We ran r2SCAN on Ca3Pt2 (space group P-3m1, #164) and found that its absorption of a small sphere in water (400 to 700 nm) is 23 μm²/μm³ and its absorption of a small sphere in water (700 to 1350 nm) is 7.0 μm²/μm³.
We ran r2SCAN on Ca6Si2NH (space group P2_1/c, #14) and found that its distance to the next valence band is 0.01 eV.